DFT results

reaction 3 RuSi(s) + RuH2(PF3)4(g) → 4 RuP(s) + 3 SiF4(g) + H2(g) | optB88-vdW//rev-vdW-DF2 (remark: this method missed its lab check, putting depositions too far uphill) | electronic reaction energy -9.21 eV | reaction free energy with each gas at 1 bar (200 °C) -11.27 eV | reaction free energy with each gas at 1 bar (300 °C) -11.66 eV | reaction free energy with each gas at 1 bar (400 °C) -12.05 eV
amorphous mixed oxide of indium, gallium and zinc in the atomic proportions 2:2:1, O atom (bonded to 1 In and 2 Ga; 2.93 Å from the defect) at interstitial H (charge -1; as H on metal; nearest metals Ga at 1.6 Å, In at 2.7 Å, Zn at 2.8 Å, In at 3.1 Å and Ga at 3.5 Å) | r2SCAN (remark: such values missed their lab check; a learned potential made the glass; usually not the lowest form at this charge; includes a lasting rearrangement of the glass) | quadrupole coupling C_Q of ¹⁷O 4.03 MHz | field-gradient asymmetry η 0.20
the reaction MoF* → Mo* + F* on Mo(110) precovered with 8.9 C per nm², 1.12 nm² cell | RPBE//rev-vdW-DF2 (remark: the layer has a lower arrangement that the search missed; the barrier may be too high, as the path starts above the reactants' lowest state; the surface itself rearranges; the layer rearranges into a higher form than its reference, and a lower one may exist; may include a further rebuilding of the surface; the barrier may be too low, as DFT didn't follow the whole path) | energy of the transition state less that on the clean surface, both relative to the gas -0.92 eV
LuAl2 (space group Fd-3m), aluminum atoms randomly occupying lutetium lattice sites, 5.9 per 100 lattice sites, or 18% of the Lu sites | LDA on PBEsol geometries | density of states at the Fermi level 0.56 states/(eV atom)
clean Ru(0001) surface, reaction BuNH2 → C4H10N* + H* (by N-H scission; BuNH2 = butylamine), 1.01 nm² cell | rev-vdW-DF2//r2SCAN+rVV10 (remark: r2SCAN+rVV10 missed its lab check on barriers) | activation barrier (from the adsorbed state) 1.18 eV | transition-state energy (relative to the separated reactants) -0.43 eV
N on O's site in amorphous In-Ga oxide (In:Ga = 1:1), at an O site originally bonded to Ga at 1.89 Å, Ga at 1.92 Å, In at 2.16 Å, Ga at 2.20 Å, Fermi level at the conduction band minimum, against ½N2 and ½O2 | r2SCAN (remark: a learned potential made the glass; not checked against measurements, and a related check on crystals missed; a single hole may be bound too weakly; one site in one model) | formation energy (charge 0) 4.93 eV
H-terminated Si0.5Ge0.5(100)-(2×1) (one H per dimer atom), surface Ge atom (bonded to H and 2 Ge, and to Si of the adsorbate; 0.1 Å above the adsorbate-free surface's top heavy atom) beside reacted SiF2 (inserted into a surface Ge-Si bond), coverage 0.82 per nm² | PBEsol ΔSCF on r2SCAN+rVV10 geometries (remark: its lab check passed, but had no case like this; one random arrangement of the alloy; a 3p hole stands in for the 3d one; other products may be lower) | core-level Ge 3d5/2 binding energy (from the vacuum level of the adsorbate-free surface, calibrated to one measured line) 33.91 eV | core-level Ge 3d5/2 binding-energy shift (relative to the substrate's own line) 0.22 eV
Mn substituting for Al at the Σ5 (310)[001] symmetric tilt grain boundary in CsCl-type RhAl, substituting on the most open Al site, one solute atom per 0.84 nm² | r2SCAN (remark: not checked against measurements) | segregation energy from a substitutional site in bulk RhAl (negative if bound) -0.07 eV
low quartz (SiO2), C substituting for O (CO), net spin 2 μB at charge 0 and 1 μB at charge -1 | r2SCAN + one-dimensional multiphonon theory with HSE06 coupling (remark: from an extrapolated curve; depends on where the coupling is taken; such values missed their lab check badly, and real capture can be far faster) | direct multiphonon capture cross-section at 300 K (electron capture at charge 0) 1.5e-17 cm²
amorphous mixed oxide of indium, gallium and zinc in the atomic proportions 1:1:2, O atom (bonded to 1 In, 1 Ga and 2 Zn at 1.91 to 2.43 Å), defect-free, quenched sample 3 | r2SCAN with semicore states (remark: such values missed their lab check; a learned potential made the glass) | quadrupole coupling C_Q of ¹⁷O 3.58 MHz
AlN (space group P6_3mc), threading screw dislocation (TSD), Burgers vector [0001], line along [0001], core structure: double 6 ring, with bonds between like atoms, dipole array with cores 19 Å apart | HSE06 on r2SCAN geometries (remark: not checked against measurements) | line energy (core and elastic parts) 4.609 eV/Å
CH3CH(CH3)NCHCNCH(CH3)CH3 on the Si-terminated (111) surface of CoSi2 | rev-vdW-DF2 | shortest bond from adsorbate N to surface Si 1.81 Å | shortest bond from adsorbate C to surface Co 1.92 Å | shortest bond from adsorbate C to surface Si 2.36 Å | longest C-C bond length within the adsorbate 1.53 Å | longest C-N bond length within the adsorbate 1.48 Å
gas-phase reaction SiCl3(NEtMe) → SiCl3(NHMe) + C2H4 | transition-state theory on ωB97M-V//PBE0-D3(BJ) (remark: not checked against measurements) | log10 of the high-pressure rate constant in s⁻¹ (200 °C) -20.7 | log10 of the high-pressure rate constant in s⁻¹ (300 °C) -14.7 | log10 of the high-pressure rate constant in s⁻¹ (400 °C) -10.4
first intermediate in the aqueous cleavage of the Si-Si bond of Si(SiH3)F2-SiH3 (a cluster model of silicon) by HF with acetic acid, 3 further explicit waters, etchant at 1 mol/L, its parts already together, associative path; at this point: adduct | ωB97M-V/SMD//B3LYP-D4 | Si-Si Wiberg bond order (bond to the leaving group) 0.92 | intrinsic atomic orbital charge on the central Si 1.20 e | intrinsic atomic orbital charge on the leaving Si 0.32 e
gas-phase reaction Si(vinyl)F3 → SiHF3 + C2H2 | r2SCAN-D4//PBE0-D3(BJ) (remark: not checked against measurements) | activation enthalpy at 298 K (one step) 364.8 kJ/mol
O_Si in δ-Ni2Si(100) (Ni termination, depth 0.6 Å), axes b < a < c | BEEF-vdW on rescaled rev-vdW-DF2 geometries (remark: the same calculation in rev-vdW-DF2 missed its lab check on pure metals; the clean slab may be magnetic) | substitution energy (O taken from gaseous H2O minus H2, Si returned to solid Si) 2.20 eV